DFT results

According to r²SCAN shifted to the HSE06 gap, CsPrC₂O₆ (P1̄) has a refractive index at 589 nm (at 20° from b) of 1.66, a refractive index at 589 nm (at 40° from a) of 1.68 and a refractive index at 589 nm (at 23° from c) of 1.73.
At the r²SCAN+SOC level, CaCN₂ (R3̄m) shows a valence spin splitting of 0.00 meV, a valence spin splitting coefficient α of 0.00 eV Å, a conduction spin splitting of 0.00 meV and a conduction spin splitting coefficient α of 0.00 eV Å.